Mg2Nb2O7 in C2/m; DFT (PBEsol); density 3.893 g/cm³; mean distance to the nearest neighbour 1.887 Å; lattice constant a 6.565 Å; lattice constant b 8.734 Å; lattice constant c 5.264 Å; β of the conventional cell 101.7 °
L12 Mn3Pt in Pm-3m, -1.2% uniaxial strain along [110]; DFT (r2SCAN); density 9.791 g/cm³; mean distance to the nearest neighbour 2.748 Å; shortest distance from Mn to its first shell of neighbours 2.748 Å; longest distance from Mn to its first shell of neighbours 2.802 Å; mean transverse strain 0.763 %
Mg2Ta2O7 in C2/m; DFT (r2SCAN); density 5.832 g/cm³; mean distance to the nearest neighbour 1.891 Å; lattice constant a 6.541 Å; lattice constant b 8.766 Å; lattice constant c 5.293 Å; β of the conventional cell 101.3 °
Cs3Li3P2 in R-3m; hybrid DFT (HSE06); density 3.114 g/cm³; mean distance to the nearest neighbour 2.880 Å; lattice constant a 6.427 Å; lattice constant c 21.53 Å; mean distance from the P site to its 3 nearest neighbours 2.390 Å
WSe3 in Im-3, -1% biaxial strain in the (001) plane; DFT (r2SCAN); density 7.924 g/cm³; mean distance to the nearest neighbour 2.473 Å; shortest distance from W to its first shell of neighbours 2.470 Å; longest distance from W to its first shell of neighbours 2.483 Å; strain normal to the (001) plane 0.487 %
NbAl in C2/m; DFT (r2SCAN); density 5.969 g/cm³; mean distance to the nearest neighbour 2.815 Å; mean distance from Nb to its 12 nearest neighbours 2.876 Å
CuAl in Amm2; DFT (r2SCAN); density 5.139 g/cm³; mean distance to the nearest neighbour 2.451 Å; lattice constant a 2.731 Å; lattice constant b 10.34 Å; lattice constant c 6.216 Å; mean distance from the Cu site to its first shell of neighbours 2.663 Å [experimental value: CuAl (body-centered orthorhombic): density 5.13 g/cm³]
AlRuGa in Cmcm; DFT (r2SCAN); density 7.928 g/cm³; mean distance to the nearest neighbour 2.586 Å; lattice constant a 4.451 Å; lattice constant b 8.329 Å; lattice constant c 4.469 Å; mean distance from the Al site to its 14 nearest neighbours 2.802 Å